Computed values

* a-InGaZnO4 at a low density of 4.75 g/cm³, Ga atom (bonded to 4 O; 3.15 Å from the defect) at an O vacancy holding two H (charge +2; as one H on metal and a hydroxyl; the missing O was bonded to 2 In and 1 Zn; nearest metals In at 2.0 Å, Zn at 2.5 Å, Zn at 2.8 Å, Zn at 3.7 Å and Ga at 4.0 Å): HSE06 on r²SCAN geometries (remark: such values missed their lab check; a learned potential made the glass; includes a lasting rearrangement of the glass) quadrupole coupling C_Q of ⁷¹Ga 19.1 MHz
* amorphous Ga-Zn mixed oxide with a molar Ga-to-Zn ratio of 5:1, Ga atom (bonded to 5 O at 1.83 to 2.18 Å), defect-free, quenched sample 1: LAK on r²SCAN geometries (remark: such values missed their lab check; a learned potential made the glass) quadrupole coupling C_Q of ⁷¹Ga 23.3 MHz
* amorphous Ga2O3, Ga atom (with a share of the trapped electrons; neighbours O at 1.94, 1.96, 2.00 and 2.28 Å; nearest metal Ga at 2.54 Å; 1.53 Å from the defect) at an O vacancy (charge 0; the missing O was bonded to 3 Ga; nearest metals Ga at 1.5 Å, Ga at 1.7 Å, Ga at 2.0 Å, Ga at 2.8 Å and Ga at 3.1 Å): DFT-r2SCAN (remark: such values missed their lab check; a learned potential made the glass) quadrupole coupling C_Q of ⁷¹Ga -24.1 MHz, field-gradient asymmetry η 0.28
* amorphous In-Ga-Zn oxide (In:Ga:Zn = 1:3:2), Ga atom (bonded to 4 O; 3.26 Å from the defect) at interstitial H (charge +1; as a hydroxyl; nearest metals Ga at 2.5 Å, In at 2.6 Å, Zn at 2.7 Å, Ga at 2.9 Å and Ga at 3.3 Å): DFT-r2SCAN (remark: such values missed their lab check; a learned potential made the glass) quadrupole coupling C_Q of ⁷¹Ga 15.0 MHz, field-gradient asymmetry η 0.86